First-principles data

Calculations on AgAuCa2Sb2 [Pm, #6] with r2SCAN+rVV10 yield a nearest-neighbour Au–Sb distance of 2.90 Å, a nearest-neighbour Ca–Au distance of 2.90 Å, a nearest-neighbour Ag–Sb distance of 2.91 Å and a nearest-neighbour Ca–Ag distance of 2.92 Å. Calculations on SrLa4Ag5 [P4/mmm] with DFT (r2SCAN) yield a cell volume per atom of 28.2 Å³ per atom.